## TiV on an amorphous ZrO2 substrate
r2SCAN meta-GGA results
remark: a learned potential made the glass
work function of the parted electrode: 3.693 eV
unrelaxed work of separation: 4.397 J/m²

## largely disordered Tl3Ir on an amorphous HfO2 substrate, with 4.5 interfacial O atoms per nm²
r2SCAN meta-GGA results
remark: a learned potential made the glass
work function of the parted electrode: 4.172 eV